Computed values

We ran ωB97X-D3(BJ) on gaseous TaF5(AsH3)⁻ (doublet, anion of: (arsine)pentafluorotantalum) and found that its Ta partial atomic charge (Hirshfeld) is 0.51 e, its least positive Hirshfeld partial charge among the fluorine atoms is -0.36 e, its most positive fluorine Hirshfeld atomic charge is -0.29 e, its Hirshfeld charge on the arsine ligand is 0.10 e, its spin population (Hirshfeld) of the tantalum atom is 0.69 and its least positive Hirshfeld spin population of any fluorine atom is 0.01.

We ran HSE06 on r²SCAN geometries on a single interstitial Mo atom in a-HfSiO₄ (charge q = 0, average of all cells) (remark: not checked against measurements; a learned potential made the glass; charge or spin leaves the guest in some cells; an electronic state is unsure) and found that its barrier to diffuse 10 Å from its lowest-energy site is 2.12 eV.

We ran optB88-vdW//r²SCAN+rVV10 on H2 adsorbed on amorphous SiO2 with 4.1 OH per nm², carrying the product of O-H* + Ru(EtCp)(dmpd) → O-Ru(EtCp)* + Hdmpd (1.45 nm² cell) (remark: not checked against measurements; one patch of a glass that a learned potential made; the precursor's own reaction is doubtful; the slab has a lower form) and found that its non-dissociative adsorption energy (negative if bound) is -0.35 eV.

When crystalline SiGe (F-43m) containing 6.25 Bi_Ge impurities per hundred Ge sites (1.5×10²¹ cm⁻³) (ordered alloy, neutral dopants in a periodic supercell, undoped r2SCAN lattice parameters, without SOC) is calculated with DFT (r2SCAN) (remark: not checked against measurements), the n/N_D is 1.

When an In atom (neighbours O at 2.11, 2.15, 2.25 and 2.31 Å; H at 1.80 Å; nearest metal Zn at 3.06 Å; 1.8 Å from the defect) at an O vacancy holding one H (charge -1; as H on metal; the missing O was bonded to 2 In and 1 Zn; nearest metals In at 1.9 Å, Zn at 2.1 Å, In at 2.2 Å, In at 3.2 Å and Zn at 3.6 Å) in amorphous In-Zn-O with In:Zn = 1:1 is calculated with r²SCAN ΔSCF (remark: not checked against measurements; a learned potential made the glass; the structure isn't a minimum in HSE06; it may ionize in a larger cell; metals trap two of the electrons, and in HSE06 such forms are almost never as stable as charge +1; without the cell's charged background, about 0.2 eV higher per unit of positive charge), the In 3d chemical shift in binding energy, referenced to the average of all In sites in the defect-free film is 0.52 eV.

We ran transition-state theory on r²SCAN+rVV10 on the reaction Si-O + H2O → Si-OH + H-O of one molecule with one Si-O bond in amorphous SiOₓ with x = 1.5 (modelled as Si44O66) (at one 1.64 Å bond picked as typical, with the attacked Si bonded to 4 O, and the leaving O to 2 Si at an angle of 124° to the bond) (remark: not checked against measurements; the glass is a bond-switching model; the highest of 2 saddles; a higher saddle may lie on the way; no tunnelling or back reaction) and found that its log10 of the pre-exponential factor in s⁻¹ at 25 °C, including the zero-point contribution is 13.1, its decadic logarithm of the rate coefficient in s⁻¹ for a molecule in the site neighbouring the bond at 400 °C is -3.5, its log₁₀ of the pseudo-first-order rate constant per bond in s⁻¹, in equilibrium with gas at 1 bar and 400 °C is -5.9, its log10 of the pre-exponential factor in s⁻¹ at 400 °C, including the zero-point contribution is 12.1, its decadic logarithm of the rate coefficient in s⁻¹ for a molecule in the site neighbouring the bond at 900 °C is 2.8 and its log₁₀ of the pseudo-first-order rate constant per bond in s⁻¹, in equilibrium with gas at 1 bar and 900 °C is -1.2.

When dissociation of adsorbed cyclo[CH₂CH₂CH₂CH₂CH₂] into cyclo[CH₂CH₂CH₂CH₂CH]* and H* on Cu(111) is calculated with rev-vdW-DF2 (remark: this method missed its lab check), the reaction barrier measured from the adsorbed reactant is 1.43 eV and the transition-state energy relative to the gas-phase reactant is 0.98 eV.

We ran r²SCAN+rVV10 on Zn-doped puckered SnS monolayer, Zn on the Sn sublattice, free-standing (remark: depends on the cell's size; the carrier is lower when delocalised; one charge is never the lowest in HSE06 (negative U); an unsure charge correction; such values missed their lab check) and found that its transition level ε(2+/1+) measured from the VBM is -0.11 eV, its transition level ε(2+/1+) measured down from the CBM is 1.98 eV and its CTL (+2/+1) w.r.t. vacuum is -5.06 eV.

When the etch step PF3(g) → F (on 2 Hf) + PF2 (on 1 Hf and 1 O) (PF3 breaking its P-F bond) on bare (001) surface of monoclinic HfO₂ (1.06 nm² slab cell) is calculated with ωB97M-V//r²SCAN+rVV10 (remark: not checked against measurements; the surface is metastable, as it has a lower form), the adsorption energy before reaction (negative if bound) is -0.84 eV and the reaction energy from the separated reactants to the product is -3.27 eV.

We ran PW6B95-D3(BJ)//ωB97X-D3(BJ) on the gas-phase protolysis NiCp2 + N2H4 → Ni(NH2NH)Cp + CpH (remark: the same calculation in ωB97M-V missed its lab check on activation energies) and found that its activation enthalpy at 298 K relative to the separated reactants on the triplet surface is 138.4 kJ mol⁻¹.

When copper on the tungsten site in 2H-WSe₂ (under the most favourable growth conditions for the dopant, Δμ_Cu = -0.31 eV and Δμ_W = -1.7 eV relative to the elemental phases) is calculated with r²SCAN+rVV10 with HSE06 band edges (remark: not checked against measurements), the defect formation energy ΔH_D,q (q = +1, E_F = E_V) is 3.13 eV, the defect formation energy ΔH_D,q (q = 0, E_F = E_V) is 3.19 eV, the defect formation energy ΔH_D,q (q = -1, E_F = E_V) is 3.82 eV, the defect formation energy ΔH_D,q (q = -2, E_F = E_V) is 4.98 eV, the defect formation energy ΔH_D,q (q = -3, E_F = E_V) is 6.65 eV and the defect formation enthalpy with the Fermi energy at midgap is 3.07 eV.

We ran PBEsol on r²SCAN geometries on Ir at an Ru site in a-Ru₅₀Ta₅₀ (averaged over the different sites) (remark: not checked against measurements; a learned potential made the glass; only 2 sites gave a value; sites were chosen for an easy hop of the host's atom) and found that its dopant–vacancy pair binding energy, adjacent Ru vacancy, positive if attractive is 0.09 eV and its barrier to jump into a neighbouring Ru vacancy is 0.91 eV.